{"compound": "InGaZnO4 (amorphous)", "system": "Zn atom (bonded to 5 O; 3.42 Å from the defect) at an O vacancy (charge 0; the missing O was bonded to 1 In and 2 Zn; nearest metals Zn at 1.9 Å, In at 1.9 Å, Zn at 2.3 Å, Ga at 2.8 Å and Ga at 3.0 Å)", "method": "r2SCAN", "remark": "not checked against measurements; a learned potential made the glass; with the core hole its sign may differ", "initial-state chemical shift of the Zn 1s binding energy from its mean in the defect-free film [eV]": 0.11, "initial-state Zn 1s core-level shift (CLS) from the same atom's binding energy in the pristine structure [eV]": 0.07}